Calculated properties

formula & space group & case & functional & result & lab value \\
\hline
CH3Br & P21/c & - & HSE06+BSE & binding energy E_b of the lowest-energy direct exciton 2.042 eV; n_BSE(589 nm) 1.785 & - \\
dolomite CaMgC2O6 & R-3 & - & G0W0+BSE & binding energy E_b of the lowest-energy direct exciton 3.364 eV; E_opt (first bright exciton) 6.908 eV; n_BSE(589 nm) 1.676 & refractive index = 1.61 (dolomite, powder, mean index) \\
triclinic C3H5N9 & P-1 & - & HSE06+BSE & binding energy E_b of the lowest-energy direct exciton 1.599 eV; E_opt (first bright exciton) 3.637 eV; n_BSE(589 nm) 1.775 & - \\
triclinic C7H6N4S & P-1 & under 1.5 GPa pressure & HSE06+BSE & binding energy E_b of the lowest-energy direct exciton 1.050 eV; E_opt (first bright exciton) 1.750 eV & - \\
Li8SnGeO8 & Amm2 & +1.5% shear strain between [010] and [001] & G0W0+BSE & binding energy E_b of the lowest-energy direct exciton 1.052 eV; E_opt (first bright exciton) 5.043 eV; strong-absorption edge at α = 10 × 10⁴ cm⁻¹ 4.917 eV; reflectivity at 589 nm 7.845 %; RI at 589 nm 1.778 & - \\
monoclinic NbNO2F6 & C2/m & - & HSE06+BSE & binding energy E_b of the lowest-energy direct exciton 3.130 eV; E_opt (first bright exciton) 4.215 eV; n_BSE(589 nm) 1.642 & - \\
tetragonal AlKSiO4 & I-4 & (001) in-plane biaxial strain of -1.5%, no out-of-plane cell relaxation & HSE06+BSE & binding energy E_b of the lowest-energy direct exciton 1.103 eV; reflectivity at 589 nm 5.408 %; RI at 589 nm 1.606 & unstrained AlKSiO4 (kaliophilite): refractive index = 1.532 (at 589 nm, single tabulated index) \\
monoclinic C3H9ClGe & P21/m & keeping the C3H9ClSi lattice & HSE06+BSE & binding energy E_b of the lowest-energy direct exciton 1.908 eV; E_opt (first bright exciton) 4.951 eV; n_BSE(589 nm) 1.737 & - \\
orthorhombic PF3 (phosphorus trifluoride) & Ama2 & under biaxial strain of +1.5% in the (100) plane & G0W0+BSE & binding energy E_b of the lowest-energy direct exciton 2.928 eV; E_opt (first bright exciton) 7.585 eV; n_BSE(589 nm) 1.391 & - \\
CSe2 & Pnma & - & HSE06+BSE & binding energy E_b of the lowest-energy direct exciton 2.225 eV & - \\
CO2 & R-3m & at 1 GPa & HSE06+BSE & binding energy E_b of the lowest-energy direct exciton 5.047 eV; E_opt (first bright exciton) 8.001 eV; strong-absorption edge at α = 10 × 10⁴ cm⁻¹ 7.767 eV; reflectivity at 589 nm 4.650 %; RI at 589 nm 1.550 & CO2 (solid, Pa-3) at ambient pressure: refractive index = 1.41 (at 589 nm) \\
rhombohedral AlSCl & R3m & +1.6% [11-20] uniaxial strain & HSE06+BSE & binding energy E_b of the lowest-energy direct exciton 0.533 eV; E_opt (first bright exciton) 4.473 eV; strong-absorption edge at α = 10 × 10⁴ cm⁻¹ 4.402 eV; reflectivity at 589 nm 12.65 %; RI at 589 nm 2.104 & - \\
triclinic H2GaCl5 & P1 & - & HSE06+BSE & binding energy E_b of the lowest-energy direct exciton 2.091 eV; E_opt (first bright exciton) 4.295 eV; n_BSE(589 nm) 1.734 & - \\
tetragonal SrBaCl4 & P4/mmm & under biaxial strain of +1.6% in the (110) plane & HSE06+BSE & binding energy E_b of the lowest-energy direct exciton 0.784 eV; n_BSE(589 nm) 1.848 & - \\
tetragonal CdB2O4 (cadmium metaborate) & I4/m & -1.2% [001] uniaxial strain & G0W0+BSE & binding energy E_b of the lowest-energy direct exciton 0.729 eV; n_BSE(589 nm) 1.784 & - \\
cubic CaH2 (calcium hydride) & Fm-3m & under biaxial strain of -0.5% in the (001) plane & HSE06+BSE & binding energy E_b of the lowest-energy direct exciton 0.553 eV; n_BSE(589 nm) 2.309 & - \\